Task: estimate the LDA result for 4H-carborundum [P63mc, no. 186] (started as P63mc).
Answer: ΔE (vs. P3m1 phase) -804.4 meV per atom